We ran transition-state theory on RPBE//r²SCAN+rVV10 on the reaction SiH2Cl* → SiH* + HCl(g) (elimination from an adsorbed fragment; the group's Cl leaves with one of its own H atoms) at the two atoms of one dimer (Si-SiH2Cl and Si-H) on H/Si(001)-(2×1), H-covered everywhere but the reaction site (surface supercell of 2.36 nm²) (remark: not checked against measurements) and found that its log10(k/s⁻¹) from the start of the reaction path at 400 °C is -6.2, its log10(k/s⁻¹) from the start of the reaction path at 600 °C is -1.6, its log10(k/s⁻¹) from the start of the reaction path at 800 °C is 1.3 and its log10(k/s⁻¹) from the start of the reaction path at 1000 °C is 3.3.

We ran transition-state theory on HSE06-D3(BJ)//r²SCAN+rVV10 with a ωB97M-V cluster correction on the reaction O-H* + MoCl5 → O-MoCl4* + HCl (first ligand exchange) on α-cristobalite SiO2(101) with 4.9 single silanols per nm² (1.63 nm² cell) (remark: r2SCAN+rVV10 missed its lab check on barriers) and found that its log10[k(400 °C)/s⁻¹], starting from the adsorbed state is 8.2.

We ran transition-state theory on RPBE//r²SCAN+rVV10 on the reaction SiH3* → SiH2* + H* (decomposition of an adsorbed fragment; the group's H moves to a surface Si atom that is three or more bonds from its site, and its Si atom bonds to a surface Si atom that is bonded to its site) at the two atoms of one dimer (Si-SiH3 and Si-H) on otherwise clean Si(001)-2×1, with one Ge atom just under the site (2.36 nm² cell) (remark: r2SCAN+rVV10 missed its lab check on barriers; a bare dimer is flat rather than buckled in some state; a spin crossing wasn't calculated; a structure isn't fully relaxed) and found that its log10 of the rate coefficient for crossing the barrier, in s⁻¹, at 400 °C is 4.2, its log10 of the rate coefficient for crossing the barrier, in s⁻¹, at 600 °C is 6.1, its log10 of the rate coefficient for crossing the barrier, in s⁻¹, at 800 °C is 7.3 and its log10 of the rate coefficient for crossing the barrier, in s⁻¹, at 1000 °C is 8.1.